First-principles data

## Li3PdH7 (Cm)
r2SCAN results
crystal density: 2.12 g/cm3
signed distance to the hull of all other phases (positive above): 96 meV/atom

## Ba4Sr2Bi2O11 (I4/m)
r2SCAN results
crystal density: 6.49 g/cm3
signed distance to the hull of all other phases (positive above): 8 meV/atom
cohesion energy: 4.80 eV/atom

## Sr2Ru3O10 (C2/m)
r2SCAN results
crystal density: 5.48 g/cm3
signed distance to the hull of all other phases (positive above): 76 meV/atom
cohesion energy: 5.04 eV/atom

## Li3Tl2CuFe2Se6 (P2)
r2SCAN results
crystal density: 5.46 g/cm3
signed distance to the hull of all other phases (positive above): 52 meV/atom
cohesion energy: 3.37 eV/atom

## ZrWIr4 (P4/mmm)
r2SCAN results
crystal density: 18.86 g/cm3
signed distance to the hull of all other phases (positive above): 8 meV/atom
cohesion energy: 7.65 eV/atom
density of states at the Fermi level: 0.53 per eV per atom

## U2Ni2Sn (P4/mbm)
r2SCAN results
crystal density: 12.02 g/cm3
signed distance to the hull of all other phases (positive above): 60 meV/atom
cohesion energy: 4.97 eV/atom
density of states at the Fermi level: 0.79 per eV per atom

## Ni3Al7 (Im-3m)
PBE results
crystal density: 4.10 g/cm3
signed distance to the hull of all other phases (positive above): 17 meV/atom
cohesion energy: 4.29 eV/atom
density of states at the Fermi level: 0.29 per eV per atom

## Ce2OBr (I-4m2)
r2SCAN+rVV10 results
crystal density: 6.40 g/cm3
signed distance to the hull of all other phases (positive above): 207 meV/atom
cohesion energy: 5.43 eV/atom
density of states at the Fermi level: 0.00 per eV per atom

## Cs2AuO2Br (Cmcm)
r2SCAN+rVV10 results
crystal density: 6.21 g/cm3
signed distance to the hull of all other phases (positive above): 10 meV/atom
cohesion energy: 3.37 eV/atom

## gamma-lithium thiophosphate
r2SCAN+rVV10 results
crystal density: 1.93 g/cm3
signed distance to the hull of all other phases (positive above): -16 meV/atom
cohesion energy: 3.67 eV/atom

## RbRuCl6 (R-3)
r2SCAN+rVV10 results
crystal density: 3.25 g/cm3
cohesion energy: 3.09 eV/atom

## TlBiSBr2 (P21/m)
rev-vdW-DF2 results
crystal density: 6.25 g/cm3
signed distance to the hull of all other phases (positive above): 41 meV/atom

## Li3Fe2Si2O8 (P1)
r2SCAN+U results
crystal density: 3.20 g/cm3
signed distance to the hull of all other phases (positive above): 68 meV/atom

## Fe3AsO6 (P1)
r2SCAN+U results
crystal density: 5.46 g/cm3

## RaBa2Lu2UO9 (P63/mmc)
r2SCAN results
crystal density: 8.18 g/cm3
cohesion energy: 6.44 eV/atom

## DyMg5 (P21/m)
PBE results
crystal density: 3.22 g/cm3
signed distance to the hull of all other phases (positive above): 7 meV/atom
density of states at the Fermi level: 0.64 per eV per atom

## FeCrO3 (R-3)
r2SCAN+U results
crystal density: 5.21 g/cm3
signed distance to the hull of all other phases (positive above): 5 meV/atom
observed: FeCrO3 (R-3c): density = 5 g/cm³

## Cu2VO4 (I41/amd)
r2SCAN results
crystal density: 5.13 g/cm3
signed distance to the hull of all other phases (positive above): -5 meV/atom
cohesion energy: 5.00 eV/atom
density of states at the Fermi level: 0.24 per eV per atom

## Pb2SnF6 (P31m)
r2SCAN results
crystal density: 7.27 g/cm3
signed distance to the hull of all other phases (positive above): 55 meV/atom
cohesion energy: 4.03 eV/atom

## Cu2Mn3O8 (C2/m)
r2SCAN results
crystal density: 5.36 g/cm3
signed distance to the hull of all other phases (positive above): 13 meV/atom
cohesion energy: 4.70 eV/atom
observed: density = 5.23 g/cm³ (monoclinic, single crystal, directly measured density, not X-ray)

## CdZnTe2 (I-42d)
r2SCAN results
crystal density: 5.67 g/cm3
signed distance to the hull of all other phases (positive above): 4 meV/atom
cohesion energy: 2.33 eV/atom

## KNaSnSi (C2/c)
r2SCAN results
crystal density: 2.60 g/cm3
signed distance to the hull of all other phases (positive above): 66 meV/atom
cohesion energy: 2.62 eV/atom

## RbBeH3 (Pm-3m)
r2SCAN results
crystal density: 3.07 g/cm3
signed distance to the hull of all other phases (positive above): 337 meV/atom
cohesion energy: 2.24 eV/atom

## CrSeCl (Pnma)
PBE results
crystal density: 4.21 g/cm3
signed distance to the hull of all other phases (positive above): 30 meV/atom
cohesion energy: 3.51 eV/atom

## K3AuHg2Pb2 (C2/m)
r2SCAN+rVV10 results
crystal density: 7.21 g/cm3
signed distance to the hull of all other phases (positive above): 60 meV/atom
cohesion energy: 2.03 eV/atom

## Na4Ti3O6 (R-3m)
r2SCAN results
crystal density: 3.57 g/cm3
signed distance to the hull of all other phases (positive above): 36 meV/atom
cohesion energy: 5.18 eV/atom
density of states at the Fermi level: 0.30 per eV per atom

## Ca3EuH8 (Cmmm)
r2SCAN results
crystal density: 2.84 g/cm3
signed distance to the hull of all other phases (positive above): 36 meV/atom
cohesion energy: 2.90 eV/atom
density of states at the Fermi level: 0.26 per eV per atom

## GdPt2Cd7 (Pmmm)
r2SCAN results
crystal density: 9.58 g/cm3
cohesion energy: 2.57 eV/atom
density of states at the Fermi level: 0.366 per eV per atom

## Rb2CuMo2Br9 (R3m)
r2SCAN results
crystal density: 4.15 g/cm3
signed distance to the hull of all other phases (positive above): 61 meV/atom
cohesion energy: 3.10 eV/atom

## Cd2GeSe4 (I-42m)
r2SCAN+rVV10 results
crystal density: 5.21 g/cm3
signed distance to the hull of all other phases (positive above): 10 meV/atom
cohesion energy: 3.05 eV/atom

## V2Pt3 (I4/mmm)
r2SCAN+D4 results
crystal density: 16.12 g/cm3
signed distance to the hull of all other phases (positive above): 35 meV/atom
density of states at the Fermi level: 0.62 per eV per atom

## NH3Br (Cm)
r2SCAN+D4 results
crystal density: 1.85 g/cm3
signed distance to the hull of all other phases (positive above): 195 meV/atom